DFT results

DD-r2SCAN predicts that a missing Ga atom in wurtzite gallium nitride (M_tot = 0 μ_B at q = +1, M_tot = 1 μ_B at q = 0, metastable state at q = 0) (remark: the spin is unsure; may be a broken-symmetry spin state; the carrier's state changes on the way, so the curve is extrapolated; the carrier changes its orbital on the way; from an extrapolated curve; such barriers missed their lab check, and real ones can be far lower) has an Eb,n (classical, CC diagram, q = +1 before capture) of 1.89 eV.